Computed values

| Crystal | Space group | Theory | Result |
|---|---|---|---|
| BaCaGe3 | Cmcm | r²SCAN | resistivity × MFP, worst axis 59.6 ×10⁻¹⁶ Ω m² |
| CsMgAlH6 | Imma | r²SCAN | Al–H nearest-neighbor distance 1.72 angstrom; Mg–H nearest-neighbor distance 1.90 angstrom; Cs–H nearest-neighbor distance 2.96 angstrom |
| LiZr5P6 | C2/m | r²SCAN | Zr-4d N(EF) per eV per Zr atom 0.59; P-3p N(EF) per eV per P atom 0.13 |
| Sr2CaPtO6 | P21/c | r²SCAN | magnitude of the Ca quadrupole coupling constant 0.381 MHz; position of the highest-frequency peak in the calcium NQR spectrum 0.076 MHz |
| MnPtAl | P63/mmc | r²SCAN | interband ε2 at 0.5 eV 44; interband ε2 at 0.75 eV 29; interband ε2 at 1 eV 15; interband ε2 at 1.25 eV 15; interband ε2 at 1.5 eV 13; interband ε2 at 2 eV 17 |
| Sc2Ir5ZnSi2 | P4/mbm | r²SCAN | Sc-3d N(EF) per eV per Sc atom 0.28; Ir-5d N(EF) per eV per Ir atom 0.18; Zn-3d N(EF) per eV per Zn atom 0.014; Si-3p N(EF) per eV per Si atom 0.080 |
| Y5Ir4Cu | P4/mmm | r²SCAN | resistivity × MFP, worst axis 25.2 ×10⁻¹⁶ Ω m² |
| La2ThS5 | Pnma | r²SCAN | valence-band separation Ev1 − Ev2 0.04 eV |